Simulation summary

Crystal; Space group; System; Method; Remark; Surface energy [J/m2]
Hf2TaRu; P4/mmm; (110) surface, 11.3 Å film; MS1; doubtful: it includes the strain energy of another functional's geometry; 2.14
Li3TaO4; C2/m; (010) surface, 6.1 Å film; SevenNet-l3i5 (machine-learned potential); -; 1.01